DFT results

formula	system	theory	remark	decadic logarithm of the uptake rate ratio r(Ru(0001))/r(SiO2) at 150 °C	decadic logarithm of the uptake rate ratio r(Ru(0001))/r(SiO2) at 250 °C
bare Ru(0001) as against amorphous SiO2 with 4.1 × 10¹⁴ OH/cm²	initial uptake of pentakis(dimethylamido)tantalum after the inhibitor (dimethylamino)trimethylsilane (100 Pa; a full layer wherever it stays), P_prec = 10 Pa	transition-state theory on optB88-vdW//r²SCAN+rVV10 (no better than guessing on published processes)	r2SCAN+rVV10 missed its lab check on sticking probabilities; first steps on ideal surfaces, not a film's selectivity; one patch of a glass that a learned potential made; the slab has a lower form; this approach missed its lab check on selectivity; uptake on Ru(0001) may be too high; uptake on SiO2 may be too high	28.5	22.7